- Sr3(BO3)P (P63/mmc), Li on Sr's site, site 4f at 1/3 2/3 0.6: r2SCAN with HSE06 band edges (remark: further charges may be stable) emission width at 300 K (electron capture at charge 0) 0.41 eV